{"compound": "a-SiO2 with an OH site density of 4.1 sites/nm²", "system": "reaction OH* + aniline → NHPh* + H2O, surface cell area 1.45 nm², p = 10 Pa", "method": "transition-state theory on r²SCAN+rVV10", "remark": "this method missed its lab check on sticking probabilities; one patch of a glass that a learned potential made; the slab has a lower form", "Arrhenius activation energy of the reaction from the adsorbed state at 250 °C [eV]": 1.68, "log10 of the prefactor of the reaction from the adsorbed state in s⁻¹ at 250 °C": 11.9, "common logarithm of the forward reaction rate coefficient (per second, from the adsorbed state) at 250 °C": -4.3, "log k_b (base 10, backward reaction, s⁻¹) at 250 °C": 10.7, "log10 of the reactive sticking probability at 250 °C": -11.7}